Calculated properties

PBEsol on rescaled r2SCAN geometries gives brittle cleavage parallel to the (210) crystallographic plane of cubic molybdenum [Im-3m] (stepped cleavage surface, 3.15 Å × 14.09 Å surface cell) (remark: not checked against measurements; may be of another magnetic state) a relaxed work of separation (both faces together, for the lowest structure found in r2SCAN) of 6.89 J/m².